Calculated properties

Cu2ZrF8 (I422) | r²SCAN | magnetization M 0.18 μB/atom
CuSbTe (Pnma), (0 0 1)-oriented surface, 9.0 Å slab | HSEsol (remark: doubtful) | electron work function 4.95 eV
RhPS (P213) | BEEF-vdW | energy at which optical absorption first reaches 10 per micrometre 1.742 eV | reflectivity at 589 nm 53.63 % | RI at 589 nm 5.360 | imaginary part of the refractive index at 589 nm 2.405 | RI at 193 nm 1.493 | imaginary part of the refractive index at 193 nm 2.043
Rb2NaMnH6 (P-3m1), neutral vacant manganese site, 60 atoms per supercell, pure elements as reference | PET-OMat-S+D3(BJ) (machine-learned potential) | formation enthalpy 1.79 eV
TaIr5Al4 (P4/mmm) | r²SCAN | unit-cell parameter a 2.935 Å | c-axis length 16.10 Å
RuCo2Ni (P4/mmm), gold-on-ruthenium substitution, x_Au = 12.5% | GGA-PBEsol | electronic DOS in a window of about ±0.4 eV centered on the Fermi energy 1.436 states/eV per atom | near-EF spin polarization -5.36 % | total magnetization of the cell 26.61 μ_B | maximum local spin moment 1.301 μ_B
Ba2ZnAl7 (P-4m2), neutral vacant aluminum site (site 1 of 5), periodic cell with 40 atoms | GGA-PBEsol | electronic DOS in a window of about ±0.4 eV centered on the Fermi energy 0.347 states/eV per atom
La2PdSb2 (P63mc), neutral vacant lanthanum site (site 1 of 2), 40 atoms per supercell, pure elements as reference | r²SCAN (remark: doubtful: it includes the strain energy of another functional's geometry) | formation enthalpy 4.82 eV